Simulation summary

GGA-PBEsol run on Pd2TeSe2S, two-dimensional crystal (remark: doubtful) finished: ionization energy = 5.16 eV
LDA run on Ge2BiSbTe4Se [Cm] finished: volume = 29.6 Å³/atom
GGA-PBE run on magnesium zinc oxide (MgZnO2) [P3m1] finished: calculated widest gap near the Fermi level = 1.602 eV, calculated gap between filled and empty levels = 1.602 eV; vs lab value: Mg0.5Zn0.5O (alloy): band gap = 4.5 eV (film)
revPBE+D3(BJ) run on carbon (C), substitutional arsenic impurity (As(C)) in a sheet, 1 out of 32 (remark: doubtful) finished: electron affinity = 4.12 eV
optB88-vdW run on GeBiSbTe4 [R3m] finished: volume = 34.0 Å³/atom
rVV10 run on silver cadmium antimonide (AgCdSb3) [I4mm], two-dimensional crystal, 1-layer-thick film (remark: doubtful) finished: work function = 4.82 eV
GGA-PBE run on A7 elemental antimony, neutral oxygen at an interstitial site (O(i)), calculated in a cell of 32 atoms finished: density of states within about 0.4 eV of the Fermi level = 0.231 states/eV per atom
r²SCAN run on K2PdH4 [I4/mmm] finished: formation energy = -0.36 eV/atom
GGA-PBEsol run on aluminium (Al) [I4/mmm] finished: bulk modulus = 82 GPa; vs lab value: Al (Fm-3m): bulk modulus = 70 GPa
GGA-PBE run on germanium (Ge) [P43212], (001) surface plane, slab thickness 3.6 Å, H-passivated (remark: doubtful: the cells may differ in a second way, such as a distortion that only some of them made, so their differences needn't come from the stated change) finished: electron affinity = 3.06 eV
GGA-PBEsol run on Mg2PCl(11-20) slab [P-6m2], 11.2-Å-thick slab finished: surface energy = 0.33 J/m2
GGA-PBEsol run on Si3C2Ge(100) slab [I-4m2], 6.5-Å-thick slab finished: mean distance to the nearest neighbour = 1.940 Å, distance between the film's outermost nuclei = 5.675 Å, shortest distance between two atoms = 1.818 Å